| Compound | Symmetry | Case | Functional | Remark | Result |
|---|---|---|---|---|---|
| CCHCH2CO* + O* → CCHCHCO* + OH* step on the (0001) surface of Ru | - | - | RPBE//rev-vdW-DF2 | not checked against measurements | ΔE_r (each adsorbed species calculated separately) 0.34 eV |
| 4H-SiC(0001), with one H on each top Si atom, after adsorbing 3.1 HCl per nm² | - | 0.98 nm² cell | r2SCAN+rVV10 | a rebuilt layer, which a real surface needn't reach; on the hexagonally stacked one of this polytype's two terraces | initial mean Bader charge on lifted surface C with 1 bonds to added H -2.89 e; ⟨q_Bader⟩ after modification, lifted surface C bonded to 1 added H -2.12 e; mean bond length before surface treatment for the retained back bonds to silicon of a lifted surface carbon atom binding 1 added H 1.879 Å; mean d(C–Si) of intact back bonds after modification (lifted surface C bearing 1 added H) 1.913 Å |
| reaction Mo((CH3)3CN)2(N(CH3)2)2* + H* → Mo((CH3)3CN)2(N(CH3)2)* + HN(CH3)2* on Mo(321) | - | - | r2SCAN+rVV10//rev-vdW-DF2 | this method puts whole depositions too far uphill | ΔE_r (each adsorbed species calculated separately) -1.32 eV |
| underdense amorphous InGaZnO4 of density 5.53 g/cm³ | - | O atom (bonded to 1 In and 2 Ga; 2.81 Å from the defect) at an O vacancy holding one H (charge +1; as H on metal; the missing O was bonded to 1 In, 1 Ga and 1 Zn; nearest metals Ga at 1.7 Å, Zn at 2.0 Å, In at 2.3 Å, Ga at 2.8 Å and Ga at 3.3 Å) | HSE06 on r2SCAN geometries | such values missed their lab check; a learned potential made the glass; includes a lasting rearrangement of the glass | ¹⁷O C_Q 6.50 MHz |
| 180° ferroelectric domain wall parallel to (010) in the polar orthorhombic (Pca2_1) phase of HfO2 | - | with the tetragonal pattern reversed and the polar layers in register, which is locally Pbca, strained across the polar axis by +3% along a and 0% along b | HSE06 on r2SCAN+rVV10 geometries | not checked against measurements | E_DW 43.1 mJ/m²; coherent wall-motion barrier per step with O passing through the cation plane 282.5 mJ/m² |
| monoclinic O2Zr | P21/c | Mo at the Zr position, total magnetic moment 1 μB for q = +1 and 2 μB for q = 0 | HSE | such values missed their lab check | Franck–Condon relaxation energy in charge state +1 after a vertical transition from charge state 0 0.99 eV; S_HR in charge state +1, from the geometry of charge state 0 18; ħΩ (charge +1, +1/0 configuration coordinate) 47 meV; Franck–Condon relaxation energy in charge state 0 after a vertical transition from charge state +1 1.06 eV; S_HR in charge state 0, from the geometry of charge state +1 21; ħΩ (charge 0, +1/0 configuration coordinate) 45 meV |
| binding of the NO3⁻ anion to [Ru(H2O)6]²⁺ yielding [Ru(NO3)(H2O)5]⁺ + H2O in water | - | ligand, in any protonation state: nitrate | ωB97M-V/SMD//B3LYP-D4 with 12 explicit outer waters | this method missed its lab check; the method's mean absolute error on like measurements is 1.8 log units; a structure keeps a stray imaginary mode | log10 of the association constant at 25 °C 2.9; ΔG° of reaction at 25 °C -16.6 kJ mol⁻¹ |
| dissociation of adsorbed SiClI3 into adsorbed SiI3 and Cl on the Co/Si-terminated CoSi(100) surface | - | - | harmonic transition-state theory on r2SCAN+rVV10//rev-vdW-DF2 | the same calculation in rev-vdW-DF2 missed its lab check on barriers; the slab's lower magnetic state isn't used | lg(k_rev/s⁻¹) at 300 °C, site-normalised, unit coverages 0.0; log10 of the reactive sticking coefficient at 300 °C 0.0 |
| dissociation of adsorbed CH2OH into HCHO* and H* on Al-terminated Al3Ta(110) | - | - | rev-vdW-DF2 | this method missed its lab check | forward activation barrier from the adsorbed reactant 0.59 eV |
| amorphous In-Zn oxide (In:Zn = 1:1) | - | O atom (of a hydroxyl; neighbours Zn at 2.06 Å (which has 4 O), In at 2.30 Å (6 O), In at 2.37 Å (6 O); H at 0.970 Å; 0.97 Å from the defect) at interstitial H (charge -1; as a hydroxyl; nearest metals Zn at 2.7 Å, In at 2.7 Å, In at 2.8 Å, Zn at 2.8 Å and In at 3.0 Å) | r2SCAN ΔSCF | a learned potential made the glass; it may ionize in a larger cell; metals trap two of the electrons, and in HSE06 such forms are almost never as stable as charge +1; includes a lasting rearrangement of the glass; without the cell's charged background, about 0.2 eV higher per unit of positive charge | XPS chemical shift ΔE_b of the O 1s level relative to its mean in the defect-free film 1.48 eV |
| surface reaction cyclo[CH(SiCl2)CHCHCHCH](ads) → Cp(ads) + SiCl2(ads) on Si-terminated TiSi(210) (b < c < a setting) | - | - | optB88-vdW//rev-vdW-DF2 | the same calculation in rev-vdW-DF2 missed its lab check; the saddle has no imaginary mode on a rigid slab; the saddle is mainly another motion than the bond's breaking | forward activation barrier from the adsorbed reactant 0.40 eV |
| amorphous InGaZnO_x (In/Ga/Zn molar ratio 2/1/2) | - | Ga atom (bonded to 5 O and 1 H; to 5 O without the defect; 1.78 Å from the defect) at interstitial H (charge -1; as H on metal; nearest metals Zn at 1.6 Å, Ga at 1.8 Å, In at 3.0 Å, Zn at 3.5 Å and In at 3.5 Å) | r²SCAN | such values missed their lab check; a learned potential made the glass; usually not the lowest form at this charge; includes a lasting rearrangement of the glass; the sign means little, as η is near 1 | ⁷¹Ga NMR quadrupolar coupling parameter C_Q 9.0 MHz; asymmetry parameter of the nuclear quadrupole interaction 0.93 |